Relaxed structures from a DFT study of In on Al's site near the interface of amorphous Al2O3 on amorphous InGaZn4O7

They can include metastable forms and reference structures, such as a clean host or a free molecule. Learned potentials proposed many of the starting structures, and made any amorphous part.

A periodic cell (Al51Ga11In12O155Zn44), relaxed in r2SCAN:
273
Lattice="11 0 0 0 11 0 0 0 25.5228" pbc="T T T"
Zn 0.411 0.993 0.08
Al 3.712 1.438 0.135
Zn 3.536 4.516 0.093
O 8.475 7.661 0.144
O 2.352 0.382 0.302
O 5.626 4.221 0.255
Al 10.612 4.437 0.311
Zn 5.112 8.65 0.342
Zn 2.22 7.045 0.401
Ga 6.708 0.497 0.515
O 7.049 9.724 0.588
In 7.41 5.679 0.78
Zn 10.23 7.304 0.844
O 3.256 8.853 0.836
O 5.987 7.181 1.426
Zn 8.674 2.223 1.506
O 2.962 5.677 1.491
O 4.085 1.945 1.787
O 10.419 1.462 1.914
O 6.913 1.333 2.146
O 10.808 4.429 2.134
O 0.813 7.565 2.119
In 7.737 8.428 2.12
O 7.778 3.916 2.152
In 5.742 3.178 2.385
Zn 4.452 6.523 2.429
O 8.764 6.548 2.434
Zn 1.323 5.637 2.585
Zn 2.397 8.893 2.657
Zn 10.743 10.84 2.867
Ga 3.059 0.935 3.011
O 9.537 9.31 2.996
Zn 0.34 2.722 3.147
O 1.692 10.636 3.134
O 4.892 4.882 3.364
In 9.005 4.808 3.653
Zn 10.559 7.737 3.676
O 3.793 7.896 3.666
O 6.953 9.524 3.677
Zn 6.331 0.562 3.841
O 2.18 2.419 3.779
O 4.419 10.963 3.799
O 5.48 2.478 4.453
O 1.952 5.449 4.451
Zn 5.242 8.967 4.474
Ga 8.653 9.99 4.634
O 10.24 3.346 4.729
In 3.422 3.828 4.694
O 10.292 0.116 4.852
Zn 5.74 5.769 4.883
O 0.969 8.365 4.933
O 9.969 6.29 5.021
Zn 2.627 7.259 5.123
O 7.586 5.029 5.269
Zn 1.067 10.329 5.275
O 7.664 0.411 5.357
O 6.38 7.393 5.614
Zn 4.348 0.604 5.662
In 0.394 4.819 5.772
O 8.964 8.613 5.815
Zn 9.466 1.571 5.919
Ga 8.155 6.852 5.948
O 4.652 4.662 6.115
O 2.507 0.29 6.182
In 6.479 3.25 6.196
O 5.025 9.781 6.228
O 1.875 3.591 6.661
In 10.778 7.975 6.696
O 3.313 7.711 6.858
Zn 6.641 10.802 6.923
Zn 1.558 1.662 7.035
O 5.439 1.466 7.072
O 8.23 2.469 7.133
Zn 5.413 8.167 7.277
O 0.605 6.168 7.442
Zn 2.945 9.623 7.359
O 0.85 9.546 7.452
O 10.742 1.508 7.594
O 8.787 6.901 7.76
Zn 4.7 5.118 7.998
O 6.275 4.042 8.215
Zn 2.386 6.806 8.248
O 6.762 9.575 8.406
Zn 9.723 2.883 8.537
Ga 2.001 3.847 8.528
Zn 4.254 1.199 8.585
O 5.616 6.751 8.562
Zn 0.093 10.866 8.632
Zn 7.004 2.339 8.78
O 2.582 2.128 8.892
Zn 7.311 5.631 8.88
O 3.884 10.312 8.936
Zn 10.26 5.733 8.961
O 3.136 5.133 9.142
In 8.361 8.518 9.207
O 8.807 4.479 9.339
O 0.414 4.02 9.408
O 9.549 10.162 9.661
O 5.707 1.398 9.943
O 2.36 7.737 9.871
O 8.571 2.053 10.056
Zn 5.694 10.23 10.06
O 10.431 7.175 10.248
O 1.177 10.987 10.26
O 7.532 7.071 10.444
Zn 5.525 7.283 10.414
In 2.849 9.622 10.685
Ga 8.577 0.382 10.794
In 2.15 1.714 10.982
Ga 8.423 3.69 11.098
Ga 1.072 7.281 11.069
Zn 3.457 5.124 11.233
O 4.766 8.851 11.25
O 6.599 3.923 11.332
O 7.224 10.3 11.272
Ga 5.403 2.494 11.381
Zn 0.413 4.41 11.372
Zn 10.795 10.01 11.407
O 3.7 3.202 11.5
O 3.488 0.327 11.808
O 9.609 4.952 11.826
Zn 8.984 6.957 11.753
O 1.694 5.78 12.044
O 4.926 6.15 11.954
O 1.197 8.835 12.045
O 0.717 2.672 12.149
O 9.766 0.439 12.18
O 9.405 8.669 12.636
Zn 6.455 5.308 12.766
O 8.441 2.66 12.859
Zn 4.713 7.859 12.98
Zn 7.737 9.591 12.995
O 5.631 1.631 13.105
Ga 10.174 2.003 13.124
Al 4.117 0.545 13.409
O 7.988 6.234 13.588
Zn 0.014 8.623 13.687
Zn 9.66 5.291 13.777
O 2.993 7.534 13.877
Al 1.983 6.073 14.031
Ga 7.09 2.441 14.081
Zn 1.567 2.693 14.136
Zn 4.281 3.283 14.09
O 6.34 8.351 14.063
O 2.692 4.426 14.237
O 0.191 6.696 14.182
O 3.189 1.669 14.29
O 6.147 4.082 14.331
O 4.217 9.989 14.317
O 0.2 1.255 14.403
O 10.509 3.727 14.367
O 7.193 10.674 14.557
O 1.236 9.651 14.846
Al 7.541 7.318 14.938
Al 2.85 8.924 14.943
Al 5.785 9.784 15.219
Al 0.356 0.024 15.564
O 7.801 1.92 15.72
O 9.025 7.804 15.81
Al 8.12 0.208 15.927
O 9.691 10.418 15.896
O 1.745 5.995 15.957
Al 0.134 6.733 16.006
Al 10.742 3.776 16.084
Al 5.837 4.788 16.059
O 4.263 5.674 16.067
O 4.559 3.264 16.176
Al 2.882 4.442 16.206
O 6.711 6.402 16.161
O 1.455 3.244 16.266
O 5.317 0.179 16.526
O 10.08 5.42 16.532
O 3.166 8.416 16.583
O 6.398 8.93 16.656
Al 9.696 8.972 16.922
O 7.371 4.189 16.979
O 0.293 8.196 17.038
O 0.806 0.592 17.09
Al 4.818 1.797 17.107
O 9.796 2.922 17.233
Al 7.926 2.535 17.483
Al 8.573 5.36 17.502
Al 3.47 6.437 17.495
Al 1.585 2.022 17.574
O 7.726 0.075 17.68
Al 6.382 7.463 17.73
Al 1.89 8.633 17.799
O 3.256 1.523 17.907
Al 6.085 10.259 17.936
O 2.9 4.739 18.019
O 6.176 2.342 18.174
O 5.027 6.524 18.425
O 7.788 6.629 18.461
O 2.388 7.214 18.648
O 9.433 9.48 18.605
O 2.195 10.033 18.772
O 1.029 2.946 18.968
O 5.957 8.819 19.023
O 8.749 1.944 19.082
Al 10.172 3.09 19.078
O 9.227 4.668 19.108
Al 8.917 0.182 19.199
Al 3.337 0.307 19.177
O 5.097 0.131 19.282
Al 5.798 3.127 19.697
Al 2.392 4.2 19.704
O 4.045 3.225 19.967
Al 8.131 5.721 20.05
Al 9.966 8.6 20.006
O 6.508 4.751 20.069
Al 5.156 5.925 20.07
O 0.676 8.418 20.061
O 10.669 0.259 20.227
O 0.946 5.395 20.227
Al 1.971 7.006 20.361
O 9.186 7.138 20.438
Al 1.216 10.127 20.374
Al 5.033 8.683 20.54
O 7.76 10.82 20.541
O 3.508 5.703 20.611
O 2.485 0.427 20.703
Al 6.1 0.385 20.816
O 10.4 3.096 20.933
O 3.31 8.44 20.957
O 5.908 2.095 21.115
O 5.875 7.174 21.134
Al 10.711 4.771 21.339
Al 10.688 1.484 21.574
O 9.577 9.25 21.637
O 5.341 10.012 21.655
Al 4.142 2.749 21.757
O 2.507 3.703 21.801
O 8.87 5.39 21.898
O 1.869 6.795 22.182
Al 9.159 7.45 22.18
O 1.143 9.877 22.249
Al 8.42 10.522 22.228
Al 2.412 0.284 22.475
O 9.229 1.152 22.511
Al 3.309 5.428 22.468
O 3.971 1.203 22.708
O 4.741 4.193 22.732
O 1.02 1.419 22.77
Al 2.921 8.204 22.757
O 6.871 0.337 23.025
O 0.069 4.858 23.048
Al 5.993 7.274 22.994
O 7.693 7.875 22.966
O 4.244 6.963 23.148
O 10.499 7.563 23.319
O 7.38 3.338 23.429
Al 10.737 9.393 23.39
Al 5.109 10.673 23.37
Al 8.35 4.84 23.497
Al 7.924 1.678 23.575
In 1.524 3.3 23.617
O 3.328 9.937 23.554
Al 0.88 6.395 23.69
O 6.763 5.751 23.872
O 8.993 9.923 23.882
Al 5.895 4.185 24.005
O 2.447 5.285 24.099
O 5.852 8.871 24.087
O 1.879 8.021 24.319
Al 7.736 8.867 24.54
O 3.223 2.845 24.825
O 0.44 10.096 24.908
O 5.12 0.497 25.086
Al 2.215 9.724 25.087
O 0.217 2.916 25.234
O 8.982 4.768 25.154
O 8.074 1.495 25.303
O 0.365 6.009 25.462

A periodic cell (Al51Ga11In12O155Zn44), relaxed in HSE06:
273
Lattice="11 0 0 0 11 0 0 0 25.5228" pbc="T T T"
Zn 3.674 4.591 0.013
Zn 0.345 0.947 0.102
O 5.687 4.129 0.148
O 8.419 7.637 0.132
Al 3.713 1.41 0.183
O 2.312 0.396 0.262
Al 10.6 4.435 0.352
Zn 2.162 7.068 0.378
Zn 5.088 8.637 0.385
Ga 6.704 0.502 0.51
In 7.321 5.709 0.518
O 7.041 9.728 0.592
O 3.207 8.857 0.795
Zn 10.188 7.253 0.861
O 2.996 5.708 1.415
Zn 8.656 2.269 1.45
O 6.006 7.178 1.458
O 4.122 1.894 1.824
O 10.403 1.485 1.901
O 6.938 1.363 2.123
O 7.798 4.025 2.074
O 10.855 4.438 2.135
O 0.848 7.56 2.088
In 7.746 8.419 2.11
In 5.786 3.208 2.338
Zn 4.44 6.539 2.43
O 8.969 6.678 2.51
Zn 1.38 5.651 2.567
Zn 2.366 8.898 2.636
Zn 10.744 10.877 2.886
O 9.526 9.371 2.965
Ga 3.078 0.94 3.062
O 1.704 10.657 3.129
Zn 0.339 2.73 3.156
O 4.869 4.874 3.324
In 9.013 4.847 3.618
Zn 10.505 7.73 3.623
O 6.952 9.526 3.645
O 3.783 7.918 3.656
O 2.196 2.43 3.796
Zn 6.332 0.626 3.854
O 4.431 10.997 3.867
O 5.598 2.532 4.396
O 1.964 5.441 4.447
Zn 5.271 8.955 4.467
Ga 8.637 9.981 4.605
O 10.233 3.375 4.696
In 3.44 3.842 4.653
O 10.284 0.116 4.858
Zn 5.754 5.717 4.859
O 0.931 8.349 4.897
O 9.978 6.263 5.082
Zn 2.609 7.283 5.109
O 7.597 5.028 5.229
Zn 1.024 10.295 5.292
O 7.669 0.39 5.362
O 6.357 7.355 5.597
Zn 4.287 0.488 5.744
In 0.401 4.802 5.759
O 8.946 8.585 5.763
Zn 9.442 1.532 5.947
Ga 8.135 6.836 5.929
O 4.647 4.627 6.094
O 2.444 0.23 6.243
In 6.482 3.22 6.188
O 5.072 9.736 6.233
In 10.744 7.908 6.64
O 1.836 3.578 6.689
O 3.265 7.71 6.867
Zn 6.638 10.791 6.927
O 5.402 1.455 7.048
Zn 1.54 1.658 7.064
O 8.212 2.451 7.145
Zn 5.358 8.124 7.258
O 0.587 6.141 7.448
O 0.761 9.472 7.468
Zn 2.824 9.579 7.454
O 10.723 1.472 7.618
O 8.758 6.91 7.747
Zn 4.699 5.106 7.982
O 6.281 4.045 8.183
Zn 2.347 6.782 8.26
Ga 1.985 3.837 8.546
O 6.774 9.618 8.453
Zn 4.248 1.183 8.593
Zn 9.716 2.856 8.56
O 5.61 6.742 8.56
Zn 0.059 10.822 8.65
Zn 7 2.361 8.802
O 2.575 2.125 8.917
Zn 7.319 5.629 8.864
O 3.857 10.301 8.948
Zn 10.263 5.716 8.979
O 3.136 5.118 9.133
In 8.346 8.511 9.169
O 0.411 4.006 9.438
O 8.802 4.467 9.35
O 9.52 10.131 9.699
O 5.696 1.407 9.944
O 2.358 7.746 9.871
O 8.564 2.044 10.078
Zn 5.706 10.236 10.093
O 10.452 7.137 10.279
O 1.184 10.967 10.261
O 7.544 7.088 10.432
Zn 5.534 7.278 10.415
In 2.856 9.614 10.708
Ga 8.575 0.376 10.823
In 2.148 1.693 10.993
Ga 8.428 3.678 11.113
Ga 1.09 7.272 11.078
Zn 3.473 5.105 11.245
O 4.769 8.844 11.254
Ga 5.41 2.475 11.4
O 6.608 3.899 11.351
Zn 0.412 4.398 11.401
Zn 10.794 9.986 11.409
O 7.19 10.377 11.357
O 3.709 3.182 11.514
Zn 8.989 6.963 11.749
O 3.48 0.318 11.833
O 9.603 4.932 11.847
O 4.945 6.144 11.956
O 1.707 5.774 12.05
O 1.2 8.823 12.054
O 9.796 0.439 12.174
O 0.734 2.656 12.169
O 9.408 8.667 12.655
Zn 6.471 5.298 12.777
O 8.455 2.636 12.885
Zn 4.733 7.851 12.99
Zn 7.748 9.597 13.028
O 5.631 1.635 13.134
Ga 10.186 1.985 13.135
Al 4.12 0.543 13.429
O 7.997 6.245 13.604
Zn 0.022 8.6 13.702
Zn 9.659 5.285 13.796
O 2.997 7.544 13.867
Al 1.998 6.078 14.025
Ga 7.112 2.427 14.113
Zn 4.304 3.268 14.078
O 6.345 8.343 14.103
Zn 1.567 2.684 14.159
O 2.714 4.432 14.221
O 0.208 6.678 14.207
O 3.194 1.668 14.302
O 6.184 4.073 14.335
O 4.229 9.992 14.342
O 0.19 1.249 14.429
O 10.516 3.73 14.395
O 7.208 10.662 14.605
Al 2.855 8.926 14.936
O 1.242 9.648 14.854
Al 7.566 7.322 14.964
Al 5.796 9.775 15.251
Al 0.36 0.014 15.58
O 7.798 1.903 15.765
O 9.046 7.819 15.825
Al 8.121 0.195 15.981
O 4.327 5.696 15.977
O 1.794 6.012 15.958
Al 0.161 6.72 16.029
O 9.702 10.425 15.961
Al 10.749 3.786 16.109
Al 2.94 4.453 16.133
Al 5.882 4.788 16.051
O 4.593 3.263 16.157
O 6.79 6.391 16.212
O 1.479 3.269 16.255
O 5.323 0.176 16.557
O 10.09 5.428 16.578
O 3.183 8.392 16.567
O 6.406 8.928 16.692
O 7.387 4.175 16.978
O 0.316 8.195 17.038
Al 9.713 8.961 16.96
O 0.869 0.583 17.081
Al 4.844 1.805 17.105
O 9.826 2.906 17.253
Al 3.512 6.502 17.375
Al 1.61 2.03 17.54
Al 7.952 2.546 17.522
Al 8.542 5.379 17.54
O 7.723 0.058 17.727
Al 6.41 7.473 17.773
Al 1.905 8.626 17.8
O 3.283 1.555 17.918
O 3.041 4.748 17.911
Al 6.08 10.264 17.972
O 6.171 2.361 18.203
O 5.028 6.542 18.39
O 7.779 6.628 18.544
O 2.432 7.192 18.595
O 9.431 9.441 18.648
O 2.247 10.029 18.754
O 1.076 2.979 18.923
O 5.914 8.832 19.047
O 8.794 1.911 19.104
Al 10.182 3.11 19.091
O 9.159 4.614 19.108
Al 8.914 0.143 19.226
Al 3.347 0.329 19.18
O 5.102 0.154 19.317
Al 2.486 4.235 19.481
Al 5.75 3.143 19.706
O 3.963 3.199 20.043
O 1.091 5.35 20.034
Al 5.166 5.973 20.05
O 0.699 8.397 19.983
O 6.446 4.745 20.064
Al 8.168 5.681 20.146
Al 9.986 8.564 20.059
O 10.697 0.202 20.236
Al 1.992 6.992 20.293
Al 1.254 10.079 20.349
O 9.261 7.087 20.477
Al 4.965 8.703 20.544
O 3.531 5.681 20.613
O 7.742 10.789 20.564
O 2.479 0.406 20.705
Al 6.096 0.375 20.875
O 10.514 3.052 20.935
O 3.227 8.433 20.913
O 5.872 2.104 21.131
O 5.791 7.219 21.148
Al 0.551 4.404 21.383
Al 10.682 1.412 21.57
O 9.605 9.245 21.677
O 5.248 10.028 21.671
Al 4.196 2.712 21.783
O 2.211 3.825 21.877
O 8.397 5.589 22.025
O 1.741 6.731 22.121
Al 9.005 7.347 22.21
O 1.187 9.766 22.233
Al 8.39 10.459 22.25
Al 2.396 0.257 22.473
O 9.205 1.126 22.487
Al 3.264 5.493 22.472
O 3.89 1.251 22.743
Al 2.748 8.258 22.694
O 1.007 1.379 22.785
O 4.667 4.165 22.758
O 7.577 8.061 22.908
O 6.822 0.35 22.981
O 10.796 4.806 22.965
Al 5.882 7.355 23.01
O 4.098 7.046 23.099
O 7.544 3.407 23.346
Al 8.963 4.598 23.319
O 10.378 7.513 23.344
Al 10.678 9.336 23.367
Al 5.08 10.618 23.415
Al 7.895 1.682 23.53
O 3.28 9.954 23.553
Al 0.786 6.402 23.681
In 1.6 3.174 23.79
Al 6.034 4.287 23.866
O 8.965 9.939 23.916
O 6.449 5.971 24.038
O 2.344 5.251 24.064
O 5.758 8.928 24.122
O 1.778 8.012 24.273
Al 7.691 8.884 24.543
O 0.406 10.093 24.862
O 3.222 2.859 24.96
O 5.105 0.489 25.093
O 9.014 4.758 25.104
Al 2.171 9.734 25.06
O 0.139 2.908 25.215
O 8.031 1.513 25.256
O 0.329 5.99 25.436

A periodic cell (Al51Ga11In12O155Zn44), relaxed in HSE06:
273
Lattice="11 0 0 0 11 0 0 0 25.5228" pbc="T T T"
Al 3.638 1.335 0.123
Zn 3.662 4.513 0.055
O 5.64 4.057 0.203
O 8.557 7.761 0.157
Zn 0.487 1.21 0.347
Zn 2.244 6.992 0.343
Zn 5.075 8.65 0.339
Al 10.594 4.602 0.413
Zn 10.508 7.905 0.394
Ga 6.65 0.491 0.494
O 7.017 9.729 0.563
In 7.463 5.798 0.657
O 3.19 8.862 0.762
Zn 8.634 2.232 1.447
O 2.994 5.663 1.448
O 5.962 7.227 1.387
O 4.041 1.8 1.774
O 10.402 1.49 1.965
O 6.876 1.323 2.112
O 7.806 3.898 2.101
O 0.846 7.619 2.088
In 7.739 8.435 2.098
O 10.828 4.519 2.194
In 5.758 3.18 2.296
Zn 4.466 6.543 2.406
O 8.506 6.524 2.517
Zn 1.359 5.723 2.577
Zn 2.37 8.905 2.611
Zn 10.751 10.84 2.919
O 9.525 9.322 2.987
O 1.702 10.682 3.021
Ga 3.066 0.945 3.106
Zn 0.323 2.79 3.195
O 4.888 4.874 3.307
In 8.937 4.816 3.639
Zn 10.531 7.715 3.58
O 3.784 7.922 3.638
O 6.947 9.552 3.639
O 2.184 2.452 3.807
Zn 6.309 0.622 3.858
O 4.411 10.99 3.896
O 5.55 2.534 4.385
O 1.964 5.465 4.449
Zn 5.268 8.957 4.461
In 3.449 3.865 4.633
Ga 8.612 9.974 4.614
O 10.207 3.379 4.734
Zn 5.767 5.713 4.839
O 10.264 0.109 4.862
O 0.924 8.367 4.907
O 9.962 6.302 4.992
Zn 2.61 7.311 5.097
O 7.588 5.012 5.303
O 7.659 0.403 5.364
Zn 0.961 10.285 5.398
O 6.343 7.361 5.578
In 0.391 4.829 5.737
Zn 4.278 0.487 5.764
O 8.912 8.606 5.805
Zn 9.421 1.543 5.946
Ga 8.116 6.846 5.918
O 4.644 4.641 6.089
O 2.427 0.24 6.244
In 6.455 3.219 6.195
O 5.072 9.735 6.237
In 10.721 7.912 6.631
O 1.817 3.599 6.689
O 3.253 7.722 6.865
Zn 6.635 10.795 6.932
O 5.391 1.458 7.055
Zn 1.531 1.683 7.053
O 8.189 2.445 7.156
Zn 5.347 8.118 7.247
O 0.562 6.15 7.427
O 0.74 9.489 7.454
Zn 2.826 9.586 7.459
O 10.714 1.476 7.612
O 8.755 6.899 7.737
Zn 4.686 5.113 7.976
O 6.255 4.038 8.2
Zn 2.33 6.786 8.248
Ga 1.973 3.848 8.543
O 6.774 9.629 8.46
Zn 4.239 1.196 8.603
Zn 9.703 2.857 8.556
O 5.608 6.745 8.553
Zn 0.051 10.836 8.657
Zn 6.994 2.359 8.809
O 2.565 2.136 8.915
Zn 7.307 5.62 8.856
Zn 10.249 5.716 8.975
O 3.849 10.312 8.95
O 3.122 5.131 9.129
In 8.342 8.508 9.155
O 0.4 4.019 9.436
O 8.79 4.464 9.351
O 9.517 10.126 9.7
O 2.342 7.76 9.853
O 5.691 1.405 9.951
O 8.563 2.042 10.083
Zn 5.705 10.239 10.097
O 10.451 7.136 10.273
O 1.179 10.969 10.263
O 7.544 7.088 10.424
Zn 5.536 7.279 10.41
In 2.852 9.617 10.708
Ga 8.572 0.372 10.824
In 2.147 1.695 10.991
Ga 8.428 3.677 11.116
Ga 1.09 7.272 11.072
Zn 3.474 5.106 11.243
O 4.764 8.842 11.248
Ga 5.408 2.478 11.403
O 6.61 3.897 11.36
Zn 0.411 4.404 11.4
Zn 10.79 9.979 11.409
O 7.187 10.378 11.364
O 3.708 3.185 11.51
Zn 8.987 6.96 11.742
O 3.48 0.32 11.83
O 9.602 4.936 11.848
O 1.711 5.777 12.049
O 4.948 6.144 11.953
O 1.202 8.819 12.053
O 9.793 0.432 12.176
O 0.731 2.659 12.161
O 9.414 8.66 12.655
Zn 6.473 5.3 12.78
O 8.463 2.64 12.89
Zn 4.737 7.852 12.985
Zn 7.755 9.592 13.028
O 5.632 1.636 13.137
Ga 10.191 1.981 13.128
Al 4.12 0.545 13.426
O 8.001 6.244 13.607
Zn 0.027 8.593 13.704
Zn 9.667 5.29 13.799
O 3.007 7.544 13.873
Al 2.011 6.08 14.032
Ga 7.116 2.426 14.114
Zn 4.309 3.265 14.084
O 6.347 8.338 14.1
Zn 1.569 2.696 14.155
O 2.726 4.437 14.229
O 0.225 6.678 14.223
O 3.191 1.671 14.296
O 6.187 4.071 14.338
O 4.234 9.995 14.335
O 0.197 1.255 14.425
O 10.538 3.74 14.392
O 7.216 10.654 14.604
O 1.247 9.648 14.848
Al 2.861 8.932 14.935
Al 7.569 7.323 14.965
Al 5.797 9.773 15.246
Al 0.371 0.018 15.571
O 7.803 1.898 15.763
O 9.043 7.83 15.828
Al 8.13 0.19 15.977
O 4.341 5.693 15.994
O 1.819 6.014 15.978
Al 0.186 6.715 16.044
O 9.715 10.428 15.956
Al 10.761 3.788 16.106
Al 2.957 4.446 16.147
Al 5.892 4.782 16.053
O 4.596 3.255 16.162
O 6.811 6.383 16.218
O 1.491 3.271 16.26
O 5.33 0.173 16.549
O 10.098 5.43 16.576
O 3.193 8.413 16.569
O 6.387 8.916 16.687
O 7.393 4.167 16.972
O 0.328 8.195 17.047
Al 9.727 8.964 16.954
O 0.887 0.577 17.072
Al 4.846 1.795 17.111
O 9.841 2.895 17.239
Al 3.517 6.494 17.392
Al 1.619 2.026 17.541
Al 7.964 2.546 17.516
Al 8.542 5.381 17.527
O 7.732 0.033 17.719
Al 6.421 7.47 17.776
Al 1.922 8.644 17.798
O 3.287 1.545 17.929
O 3.06 4.738 17.93
Al 6.082 10.256 17.962
O 6.18 2.348 18.201
O 5.036 6.553 18.403
O 7.783 6.618 18.55
O 2.437 7.207 18.6
O 9.454 9.431 18.646
O 2.221 10.034 18.784
O 1.086 2.966 18.929
O 8.799 1.904 19.085
Al 10.194 3.099 19.08
O 9.163 4.596 19.085
O 5.953 8.831 19.052
Al 8.926 0.138 19.216
Al 3.335 0.326 19.205
O 5.095 0.146 19.304
Al 2.515 4.221 19.509
Al 5.76 3.119 19.71
O 1.106 5.351 20.02
Al 9.992 8.525 20.044
O 3.977 3.151 20.072
O 6.462 4.717 20.054
Al 8.18 5.647 20.139
Al 5.198 5.957 20.051
O 0.714 8.404 20.058
O 10.675 0.223 20.231
Al 2.009 6.986 20.296
Al 1.206 10.112 20.378
O 9.31 7.028 20.459
Al 5.016 8.671 20.547
O 7.747 10.796 20.544
O 3.57 5.634 20.603
O 2.467 0.392 20.738
Al 6.101 0.358 20.845
O 10.513 3.063 20.923
O 3.28 8.384 20.933
O 5.904 2.081 21.137
O 5.851 7.192 21.152
Al 0.551 4.414 21.368
Al 10.678 1.43 21.576
O 9.552 9.207 21.64
O 5.272 10.015 21.647
Al 4.251 2.668 21.813
O 2.213 3.837 21.868
O 8.4 5.563 22.017
O 1.804 6.68 22.107
Al 9.023 7.315 22.183
Al 8.394 10.479 22.22
O 1.052 9.905 22.3
Al 2.365 0.267 22.511
O 9.194 1.142 22.474
Al 3.296 5.406 22.465
Al 2.91 8.136 22.703
O 3.901 1.21 22.759
O 0.991 1.436 22.802
O 4.702 4.11 22.807
O 6.826 0.333 22.987
O 10.806 4.795 22.97
Al 5.958 7.281 23.039
O 7.626 7.997 22.959
O 4.192 6.921 23.096
O 10.422 7.487 23.284
Al 10.637 9.306 23.335
O 7.555 3.399 23.395
Al 8.947 4.612 23.353
Al 5.075 10.581 23.385
Al 7.891 1.671 23.538
O 3.272 9.88 23.492
Al 0.836 6.381 23.656
In 1.542 3.219 23.789
O 8.981 9.96 23.877
Al 6.051 4.269 23.965
O 2.368 5.222 24.075
O 6.521 5.937 24.132
O 5.764 8.902 24.075
O 1.914 7.904 24.211
Al 7.714 8.9 24.543
O 3.136 2.811 24.974
Al 2.118 9.602 24.998
O 5.048 0.422 25.078
O 9.028 4.813 25.123
O 0.295 9.582 25.062
O 8.01 1.479 25.263
O 0.156 3.051 25.314
O 0.351 6.115 25.424
O 2.168 0.354 25.512
